Simulation summary

DFT-r2SCAN run on hydrogen interstitial (H_i) in amorphous In-Ge oxide with In:Ge = 5:1, charge +1, as a hydroxyl whose O is bonded to In at 2.16 Å, In at 2.16 Å, In at 2.45 Å, with the next O 2.56 Å from H (remark: a learned potential made the glass; this method's wavenumbers just missed their lab check) finished: harmonic O-H stretch wavenumber = 3757 cm-1, O-H bond length = 0.965 Å, Bader charge of H = 0.58 e
DFT-r2SCAN run on hydrogen interstitial (H_i) in amorphous In-Mg oxide with In:Mg = 5:1, charge -1, as a hydroxyl whose O is bonded to In at 2.20 Å, In at 2.22 Å, In at 2.33 Å, with the next O 1.72 Å from H (remark: a learned potential made the glass; this method's wavenumbers just missed their lab check) finished: harmonic O-H stretch wavenumber = 3166 cm-1, O-H bond length = 0.992 Å, Bader charge of H = 0.61 e
DFT-r2SCAN run on H interstitial in amorphous In-Sn-Zn-O (In:Sn:Zn = 3:1:2), charge -1, as a hydroxyl whose O is bonded to Zn at 2.03 Å, In at 2.29 Å, In at 2.35 Å, with the next O 1.64 Å from H (remark: a learned potential made the glass; this method's wavenumbers just missed their lab check) finished: harmonic O-H stretch wavenumber = 2976 cm-1, O-H bond length = 1.002 Å, Bader charge of H = 0.61 e
DFT-r2SCAN run on interstitial H in amorphous In-Ta oxide (In:Ta = 5:1), charge -1, as a hydroxyl whose O is bonded to In at 2.07 Å, In at 2.22 Å, In at 2.46 Å, with the next O 1.55 Å from H (remark: a learned potential made the glass; this method's wavenumbers just missed their lab check) finished: harmonic O-H stretch wavenumber = 2770 cm-1, O-H bond length = 1.012 Å, Bader charge of H = 0.62 e
DFT-r2SCAN run on hydrogen interstitial (H_i) in amorphous In-Nb oxide with In:Nb = 5:1, charge -1, as a hydroxyl whose O is bonded to In at 2.18 Å, In at 2.32 Å, Nb at 2.32 Å, with the next O 1.58 Å from H (remark: a learned potential made the glass; this method's wavenumbers just missed their lab check) finished: harmonic O-H stretch wavenumber = 2951 cm-1, O-H bond length = 1.001 Å, Bader charge of H = 0.60 e
DFT-r2SCAN run on hydrogen interstitial (H_i) in amorphous In-Sn oxide with In:Sn = 5:1, charge +1, as a hydroxyl whose O is bonded to In at 2.08 Å, In at 2.13 Å, with the next O 2.28 Å from H (remark: a learned potential made the glass; this method's wavenumbers just missed their lab check) finished: harmonic O-H stretch wavenumber = 3661 cm-1, O-H bond length = 0.970 Å, Bader charge of H = 0.58 e
DFT-r2SCAN run on hydrogen interstitial (H_i) in amorphous In-La oxide with In:La = 5:1, charge +1, as a hydroxyl whose O is bonded to In at 2.22 Å, In at 2.22 Å, In at 2.30 Å, with the next O 1.55 Å from H (remark: a learned potential made the glass; this method's wavenumbers just missed their lab check) finished: harmonic O-H stretch wavenumber = 2728 cm-1, O-H bond length = 1.015 Å, Bader charge of H = 0.61 e